First-principles data

| Crystal | Symmetry | System | Method | Strain energy Es [meV atom⁻¹] | Tension-positive uniaxial stress [GPa] |
|---|---|---|---|---|---|
| Si6TaTiW | P2, monoclinic | uniaxial strain ε = +1.5% along [001] | PET-OMat-S (machine-learned potential) | 3.143 | 4.658 |
| Ge3Si | P-4m2 | +1% uniaxial strain along [001] | PBEsol | 0.644 | 1.003 |